DFT results

intermetallic Pt₂Ni (100) in I4/mmm, tetragonal (thickness t = 8.1 Å) was studied in optB86b-vdW, where its density of states within about 0.2 eV of the Fermi level equals 1.805 states/eV per atom, its spin polarisation near the Fermi level equals -34.04 % and its largest spin moment on one atom equals 0.888 μB. The (11-20) surface of Ir7Rh2 in P-31m (9.4 Å film) was studied in PBEsol, where its density of states within about 0.2 eV of the Fermi level equals 1.170 states/eV per atom. intermetallic PtPdCu₂ (110) in Fm3̄m, cubic (thickness t = 10.5 Å) was studied in HISS+SOC, where its density of states within about 0.2 eV of the Fermi level equals 0.528 states/eV per atom. The (100) surface of V3W3Mo2 in Immm (6.1 Å film) was studied in r2SCAN (remark: doubtful: the cells may differ in a second way, such as a distortion that only some of them made, so their differences needn't come from the stated change), where its density of states within about 0.2 eV of the Fermi level equals 0.934 states/eV per atom.